Computed values

We ran optB88-vdW//rev-vdW-DF2 on the reaction SiCl* + H* → HCl* + Si* on Si/Ti-terminated Ti5Si3(0001) (remark: not checked against measurements; the program warned about an electronic state) and found that its ΔEr (each adsorbed species calculated separately) is 2.22 eV.

When an O atom (bonded to 3 In and 1 Zn; 2.76 Å from the defect) at interstitial H (charge -1; as H on metal; nearest metals Zn at 1.6 Å, Zn at 1.8 Å, Zn at 2.5 Å, In at 2.9 Å and Zn at 3.3 Å) in indium zinc oxide (amorphous, 1 In per 2 Zn) is calculated with LAK on r2SCAN geometries (remark: such values missed their lab check; a learned potential made the glass; usually not the lowest form at this charge), the C_Q(¹⁷O) is -2.08 MHz.

When the etch step (*Ge)Si(OH)3 + HCl(g) → *GeH + SiCl(OH)3(g) (HCl breaking the last Si-Ge back bond) on H-covered Ge(111) with one adatom bound to each topmost Ge (1.25 nm² surface cell) is calculated with transition-state theory on r2SCAN+rVV10 (remark: this method missed its lab check on barriers), the log₁₀[r(1 Torr, 25 °C)/s⁻¹] for reaction from the gas phase (r per free site) is -11.0, the log₁₀[r(1 Torr, 250 °C)/s⁻¹] for reaction from the gas phase (r per free site) is -5.6, the log₁₀[r(1 Torr, 600 °C)/s⁻¹] for reaction from the gas phase (r per free site) is -2.7, the log₁₀ of the surface reaction rate constant k (s⁻¹) from the adsorbed state at 25 °C is -6.5, the log₁₀ of the surface reaction rate constant k (s⁻¹) from the adsorbed state at 250 °C is 1.3 and the log₁₀ of the surface reaction rate constant k (s⁻¹) from the adsorbed state at 600 °C is 5.4.

When an In atom (with a share of the trapped electrons; neighbours O at 2.24, 2.24, 2.27, 2.35 and 2.36 Å; nearest metal In at 2.97 Å; 2.15 Å from the defect) at an O vacancy (charge 0; the missing O was bonded to 4 In; nearest metals In at 1.6 Å, In at 2.2 Å, In at 2.2 Å, In at 2.6 Å and In at 3.6 Å) in indium gallium oxide (amorphous, 2 In per 1 Ga) is calculated with r2SCAN meta-GGA (remark: a learned potential made the glass), the increase in s-electron count within the atomic sphere relative to the same atom without the defect is 0.09.